| Crystal | Space group | System | Method | Remark | Result |
|---|---|---|---|---|---|
| initially bare diamond(100), with symmetric dimers (2×1), after adsorbing 23.7 F per nm² | - | reaction F(g) → F(surface), 1.01 nm² cell | r2SCAN+rVV10 | this method missed its lab check on metals; a rebuilt layer, which a real surface needn't reach; r2SCAN+rVV10's magnetism here may be an artefact | mean energy of reaction for building up this coverage from zero -3.98 eV |
| VN | P-6m2 | Co migration by the vacancy mechanism, on N's site, paired with a vacancy of N | r²SCAN | - | Bader charge on Co in the most stable configuration -1.06 e; Co magnetic moment in the lowest-energy configuration 0.13 Bohr magnetons; relaxation volume Ω_rel of the lowest-energy state 8.9 Å³; shortest Co-N distance in the lowest-energy state 1.95 Å; shortest Co-V distance in the lowest-energy state 2.05 Å |